Calculated properties

amorphous 4:1:1 indium-gallium-zinc oxide, O atom (bonded to 2 In and 1 Ga; to 2 In, 1 Ga and 1 Zn without the defect; 2.61 Å from the defect) at an O vacancy with one H 3.6 Å away (charge -1; as H on metal; the missing O was bonded to 2 In, 1 Ga and 1 Zn; the metals nearest to the vacant site are Zn at 1.8 Å, In at 1.8 Å, Zn at 2.5 Å, In at 2.7 Å and In at 3.5 Å) by HSE06 on r2SCAN geometries (remark: such values missed their lab check; a learned potential made the glass; it may ionize in a larger cell; metals trap two of the electrons, and in HSE06 such forms are almost never as stable as charge +1) => ¹⁷O NMR quadrupolar coupling parameter C_Q 5.11 MHz
In₂O₃ with an amorphous structure, O atom (bonded to 4 In at 2.20 to 2.31 Å), undefected host, quenched structure no. 6 by r2SCAN meta-GGA (remark: such values missed their lab check; a learned potential made the glass) => ¹⁷O NMR quadrupolar coupling parameter C_Q 1.94 MHz, quadrupole asymmetry parameter η 0.23
amorphous 2:1:1 indium-gallium-zinc oxide, O atom (bonded to 1 Ga and 2 Zn; 3.10 Å from the defect) at an O vacancy with one H 2.3 Å away (charge -1; as H on metal; the missing O was bonded to 1 In, 1 Ga and 1 Zn; the metals nearest to the vacant site are Ga at 1.6 Å, In at 1.8 Å, Zn at 2.6 Å, Zn at 2.9 Å and Ga at 3.4 Å) by LAK on r2SCAN geometries (remark: such values missed their lab check; a learned potential made the glass; metals trap two of the electrons, and in HSE06 such forms are almost never as stable as charge +1) => ¹⁷O NMR quadrupolar coupling parameter C_Q 4.00 MHz
amorphous Ga-Zn mixed oxide with a molar Ga-to-Zn ratio of 2:1, O atom (bonded to 2 Ga and 2 Zn; 2.80 Å from the defect) at an O vacancy (charge 0; the missing O was bonded to 2 Ga and 1 Zn; nearest metals Ga at 1.4 Å, Ga at 1.5 Å, Zn at 2.1 Å, Zn at 3.1 Å and Ga at 3.1 Å) by r2SCAN meta-GGA (remark: such values missed their lab check; a learned potential made the glass; the sign means little, as η is near 1) => ¹⁷O NMR quadrupolar coupling parameter C_Q -3.63 MHz, quadrupole asymmetry parameter η 0.95
amorphous 1:3:2 indium-gallium-zinc oxide, O atom (bonded to 1 In and 2 Ga; 2.86 Å from the defect) at interstitial H (charge -1; as a hydroxyl; nearest metals Ga at 2.4 Å, Ga at 2.7 Å, Ga at 2.7 Å, Zn at 2.7 Å and Zn at 2.7 Å) by HSE06 on r2SCAN geometries (remark: such values missed their lab check; a learned potential made the glass; metals trap two of the electrons, and in HSE06 such forms are almost never as stable as charge +1; includes a lasting rearrangement of the glass) => ¹⁷O NMR quadrupolar coupling parameter C_Q 6.23 MHz
amorphous In-Zn mixed oxide with a molar In-to-Zn ratio of 1:3, O atom (bonded to 4 Zn; 3.46 Å from the defect) at an O vacancy holding one H (charge -1; as H on metal; the missing O was bonded to 1 In and 3 Zn; nearest metals Zn at 1.9 Å, Zn at 2.1 Å, Zn at 2.1 Å, In at 2.2 Å and Zn at 3.1 Å) by HSE06 on r2SCAN geometries (remark: such values missed their lab check; a learned potential made the glass; it may ionize in a larger cell; metals trap two of the electrons, and in HSE06 such forms are almost never as stable as charge +1) => ¹⁷O NMR quadrupolar coupling parameter C_Q -3.55 MHz
amorphous 2:3:1 indium-gallium-zinc oxide, O atom (bonded to 2 Ga and 1 Zn at 1.83 to 1.99 Å), undefected host, quenched structure no. 4 by r2SCAN meta-GGA (remark: such values missed their lab check; a learned potential made the glass) => ¹⁷O NMR quadrupolar coupling parameter C_Q 5.77 MHz, quadrupole asymmetry parameter η 0.50
amorphous In-Zn mixed oxide with a molar In-to-Zn ratio of 1:5, O atom (bonded to 4 Zn; 2.95 Å from the defect) at an O vacancy holding one H (charge +1; as H on metal; the missing O was bonded to 1 In and 3 Zn; nearest metals Zn at 2.0 Å, Zn at 2.2 Å, In at 2.6 Å, Zn at 2.7 Å and Zn at 3.2 Å) by HSE06 on r2SCAN geometries (remark: such values missed their lab check; a learned potential made the glass) => ¹⁷O NMR quadrupolar coupling parameter C_Q -0.95 MHz
amorphous Ga-Zn mixed oxide with a molar Ga-to-Zn ratio of 1:1, O atom (bonded to 2 Ga and 1 Zn at 1.79 to 2.03 Å), undefected host, quenched structure no. 3 by r2SCAN meta-GGA (remark: such values missed their lab check; a learned potential made the glass) => ¹⁷O NMR quadrupolar coupling parameter C_Q -4.30 MHz, quadrupole asymmetry parameter η 0.87
amorphous In-Zn mixed oxide with a molar In-to-Zn ratio of 1:2, O atom (bonded to 2 In and 2 Zn; 2.83 Å from the defect) at an O vacancy holding one H (charge -1; as H on metal; the missing O was bonded to 4 Zn; nearest metals Zn at 1.6 Å, Zn at 1.6 Å, Zn at 1.8 Å, Zn at 2.1 Å and Zn at 3.3 Å) by LAK on r2SCAN geometries (remark: such values missed their lab check; a learned potential made the glass; it may ionize in a larger cell; metals trap two of the electrons, and in HSE06 such forms are almost never as stable as charge +1) => ¹⁷O NMR quadrupolar coupling parameter C_Q 2.49 MHz
amorphous 3:2:1 indium-gallium-zinc oxide, O atom (bonded to 2 In, 1 Ga and 1 Zn; 2.80 Å from the defect) at an O vacancy (charge 0; the missing O was bonded to 1 In, 1 Ga and 1 Zn; nearest metals Zn at 1.5 Å, Ga at 1.7 Å, In at 2.5 Å, In at 3.1 Å and Ga at 3.4 Å) by HSE06 on r2SCAN geometries (remark: such values missed their lab check; a learned potential made the glass) => ¹⁷O NMR quadrupolar coupling parameter C_Q 1.45 MHz
amorphous In-Zn mixed oxide with a molar In-to-Zn ratio of 2:1, O atom (bonded to 3 In and 1 Zn at 1.98 to 2.59 Å), undefected host, quenched structure no. 4 by HSE06 on r2SCAN geometries (remark: such values missed their lab check; a learned potential made the glass) => ¹⁷O NMR quadrupolar coupling parameter C_Q -2.41 MHz
amorphous 1:4:1 indium-gallium-zinc oxide, O atom (bonded to 2 Ga and 1 Zn at 1.88 to 1.94 Å), undefected host, quenched structure no. 4 by HSE06 on r2SCAN geometries (remark: such values missed their lab check; a learned potential made the glass; the sign means little, as η is near 1) => ¹⁷O NMR quadrupolar coupling parameter C_Q 3.42 MHz
amorphous In-Ga-Zn oxide (In:Ga:Zn = 3:1:1), O atom (bonded to 1 In, 1 Ga and 1 Zn; 2.81 Å from the defect) at an O vacancy holding one H (charge -1; as H on metal; the missing O was bonded to 2 In and 2 Zn; nearest metals Zn at 1.7 Å, In at 1.9 Å, Zn at 2.2 Å, In at 2.4 Å and Zn at 3.3 Å) by LAK on r2SCAN geometries (remark: such values missed their lab check; a learned potential made the glass; it may ionize in a larger cell; metals trap two of the electrons, and in HSE06 such forms are almost never as stable as charge +1; the sign means little, as η is near 1) => ¹⁷O NMR quadrupolar coupling parameter C_Q 2.80 MHz
amorphous In-Ga mixed oxide with a molar In-to-Ga ratio of 1:5, O atom (bonded to 1 In and 2 Ga; 3.36 Å from the defect) at interstitial H (charge -1; as a hydroxyl; nearest metals Ga at 2.5 Å, Ga at 2.6 Å, Ga at 2.8 Å, Ga at 3.0 Å and Ga at 3.2 Å) by LAK on r2SCAN geometries (remark: such values missed their lab check; a learned potential made the glass; metals trap two of the electrons, and in HSE06 such forms are almost never as stable as charge +1; includes a lasting rearrangement of the glass) => ¹⁷O NMR quadrupolar coupling parameter C_Q 5.41 MHz
amorphous In-Ga-Zn oxide (In:Ga:Zn = 1:1:2), O atom (bonded to 1 In, 1 Ga and 2 Zn; 3.74 Å from the defect) at an O vacancy (charge +2; the missing O was bonded to 1 Ga and 3 Zn; nearest metals Zn at 1.7 Å, Zn at 2.4 Å, Ga at 2.4 Å, Zn at 3.0 Å and Ga at 3.3 Å) by HSE06 on r2SCAN geometries (remark: such values missed their lab check; a learned potential made the glass; includes a lasting rearrangement of the glass) => ¹⁷O NMR quadrupolar coupling parameter C_Q -3.12 MHz
amorphous In-Ga mixed oxide with a molar In-to-Ga ratio of 2:1, O atom (bonded to 4 In; 2.69 Å from the defect) at interstitial H (charge -1; as a hydroxyl; nearest metals In at 2.5 Å, In at 2.7 Å, In at 2.7 Å, In at 2.7 Å and In at 2.8 Å) by r2SCAN meta-GGA (remark: such values missed their lab check; a learned potential made the glass; metals trap two of the electrons, and in HSE06 such forms are almost never as stable as charge +1; includes a lasting rearrangement of the glass) => ¹⁷O NMR quadrupolar coupling parameter C_Q 3.84 MHz, quadrupole asymmetry parameter η 0.39
Ga₂O₃ with an amorphous structure, O atom (bonded to 3 Ga; 2.78 Å from the defect) at an O vacancy (charge +2; the missing O was bonded to 3 Ga; nearest metals Ga at 1.6 Å, Ga at 2.5 Å, Ga at 2.7 Å, Ga at 3.2 Å and Ga at 3.3 Å) by LAK on r2SCAN geometries (remark: such values missed their lab check; a learned potential made the glass) => ¹⁷O NMR quadrupolar coupling parameter C_Q 5.66 MHz
a-InGaZnO₄ obtained at a quenching rate of 270 K ps⁻¹, O atom (bonded to 1 In, 1 Ga and 1 Zn; 1.62 Å from the defect) at interstitial H (charge -1; as a hydroxyl; nearest metals In at 2.4 Å, In at 2.6 Å, Zn at 2.6 Å, Zn at 2.8 Å and Ga at 2.9 Å) by r2SCAN meta-GGA (remark: such values missed their lab check; a learned potential made the glass; it may ionize in a larger cell; metals trap two of the electrons, and in HSE06 such forms are almost never as stable as charge +1; includes a lasting rearrangement of the glass) => ¹⁷O NMR quadrupolar coupling parameter C_Q 2.16 MHz, quadrupole asymmetry parameter η 0.58
amorphous Ga-Zn mixed oxide with a molar Ga-to-Zn ratio of 1:2, O atom (bonded to 1 Ga and 3 Zn; 2.97 Å from the defect) at an O vacancy holding one H (charge +1; as H on metal; the missing O was bonded to 1 Ga and 3 Zn; nearest metals Zn at 1.8 Å, Zn at 1.9 Å, Zn at 2.8 Å, Ga at 3.0 Å and Zn at 3.2 Å) by r2SCAN meta-GGA (remark: such values missed their lab check; a learned potential made the glass; includes a lasting rearrangement of the glass) => ¹⁷O NMR quadrupolar coupling parameter C_Q -3.69 MHz, quadrupole asymmetry parameter η 0.83
amorphous 10:1:1 indium-gallium-zinc oxide, O atom (bonded to 3 In; 3.38 Å from the defect) at an O vacancy (charge +2; the missing O was bonded to 4 In; nearest metals In at 2.1 Å, In at 2.4 Å, In at 2.4 Å, In at 2.7 Å and In at 3.6 Å) by HSE06 on r2SCAN geometries (remark: such values missed their lab check; a learned potential made the glass) => ¹⁷O NMR quadrupolar coupling parameter C_Q 6.03 MHz
amorphous 5:1:6 indium-gallium-zinc oxide, O atom (bonded to 2 In and 1 Zn; 3.04 Å from the defect) at interstitial H (charge -1; as H on metal; nearest metals In at 1.8 Å, Ga at 2.2 Å, Zn at 2.6 Å, Zn at 2.7 Å and Ga at 2.9 Å) by LAK on r2SCAN geometries (remark: such values missed their lab check; a learned potential made the glass; usually not the lowest form at this charge; the sign means little, as η is near 1) => ¹⁷O NMR quadrupolar coupling parameter C_Q 3.50 MHz
amorphous In-Ga mixed oxide with a molar In-to-Ga ratio of 1:2, O atom (bonded to 2 In and 1 Ga; 3.31 Å from the defect) at an O vacancy holding one H (charge -1; as H on metal; the missing O was bonded to 2 In and 1 Ga; nearest metals In at 1.9 Å, In at 1.9 Å, Ga at 1.9 Å, In at 3.3 Å and Ga at 3.5 Å) by HSE06 on r2SCAN geometries (remark: such values missed their lab check; a learned potential made the glass; metals trap two of the electrons, and in HSE06 such forms are almost never as stable as charge +1) => ¹⁷O NMR quadrupolar coupling parameter C_Q 6.18 MHz
amorphous 2:1:2 indium-gallium-zinc oxide, O atom (of a hydroxyl; neighbours Ga at 1.92 Å (which has 4 O), In at 2.15 Å (6 O); H at 0.989 Å; 0.99 Å from the defect) at an O vacancy holding two H (charge +2; as one H on metal and a hydroxyl; the missing O was bonded to 1 In, 1 Ga and 1 Zn; nearest metals Ga at 1.7 Å, In at 2.3 Å, Zn at 2.4 Å, In at 3.3 Å and Zn at 3.4 Å) by LAK on r2SCAN geometries (remark: such values missed their lab check; a learned potential made the glass; the sign means little, as η is near 1) => ¹⁷O NMR quadrupolar coupling parameter C_Q -5.23 MHz, quadrupole asymmetry parameter η 0.86